## indium gallium zinc oxide (ZnInGaO4) (R3m, No. 160), Ti on the In site (Ti_In), modeled as ordered, q = +1 defects at 1E20/cm³, no phonon scattering by electrons or holes
PBEsol (partly with r2SCAN force constants) + T-matrix and Boltzmann transport results
remark: the same calculation in r2SCAN missed its lab check on dopants that give free carriers; the defect's scattering is probably a little low; the real, disordered material conducts heat much less well
mean phonon-defect scattering rate at 1.5 THz (force-constant perturbation only): 0.82 ns⁻¹
mean phonon-defect scattering rate at 2 THz (force-constant perturbation only): 6.6 ns⁻¹

## decomposition of adsorbed CCHCHCC to adsorbed CCHCHC and adsorbed atomic carbon on the Rh(100) surface
optB88-vdW//rev-vdW-DF2 results
remark: the same calculation in rev-vdW-DF2 missed its lab check
activation barrier relative to the adsorbed reactant: 0.99 eV

## TiRu (Pm-3m, No. 221), O interstitial (O_i), in equilibrium with H2O and H2 at 1 bar each, compound phases excluded
PBEsol on rescaled r2SCAN geometries results
remark: not checked against measurements
log₁₀ ceq (dissolved O atoms per host atom, T = 100 °C): -14.4
log₁₀ ceq (dissolved O atoms per host atom, T = 400 °C): -8.8
log₁₀ ceq (dissolved O atoms per host atom, T = 800 °C): -6.0

## the aqueous half-reaction [WO2Cl2(OH)(H2O)]⁻ + H⁺ + e⁻ ⇌ [WOCl2(OH)2(H2O)]⁻
r2SCAN-D4/SMD//B3LYP-D4 with no outer waters results
remark: the same calculation in ωB97M-V/SMD missed its lab check; the method's mean absolute error on like measurements is 0.26 V
standard potential E° vs. SHE: -0.46 V